Simulation summary

PBEsol+SOC run on tetragonal CoCu in P4/nmm, at 10 GPa (remark: doubtful: it includes the strain energy of another functional's geometry) finished: enthalpy with the P-3m1 phase taken as zero = 48.89 meV per atom